Computed values

* Zn5SnS6 (C2/m): HSE06 calculated band gap 2.3 eV
* Mg2PtO4 (P4122): r²SCAN volume 11 Å³ per atom
* Ac2InO2 (I4/mmm): r²SCAN density 7.59 g/cm³, energy above competing phases -5 meV/atom, cohesive energy 5.64 eV/atom
* Sc6Ir7Ga16 (Fm-3m): r²SCAN density 9.63 g/cm³, energy above competing phases 58 meV/atom, cohesive energy 4.82 eV/atom, states at Fermi level 0.52 per eV per atom
* Cs8TaNbAs2S6 (P1): HSE06+D3 formation energy -1.2 eV per atom
* Ta12MoO33 (C2): the study of doping limits (r²SCAN, against HSE06's band edges) p-type doping limit above the valence-band top 1.53 eV
* Ba4W3TeO16 (P-4), neutral V_{O}, oxygen-rich environment: r²SCAN formation energy 1.3 eV
* Ta2C3 (I-43d), (110) facet: r²SCAN (remark: perhaps lowered by a distortion) surface energy 1.2 J/m²